DFT results

Calculations on La2PI2 (P-3m1, #164) (species: Li) with r2SCAN+D4 yield a negative of the reaction energy with solid lithium of 0.41 eV per Li atom and a mass of Li taken up in step 1 relative to initial sample mass of 1.2 %.